Simulation summary

At the PBE0-D3(BJ) level, the gas-phase reaction GeMe3(StBu) → GeMe3 + StBu shows a Ge-S distance to the leaving ligand in the reactant of 2.232 Å, a total Wiberg-Mayer bond order to the leaving ligand of 0.93, a relaxed force constant of the bond that breaks of 199 N/m, a Bader charge on the leaving ligand in the reactant of -0.45 e and an electronic dissociation energy to unrelaxed fragments of 335 kJ/mol.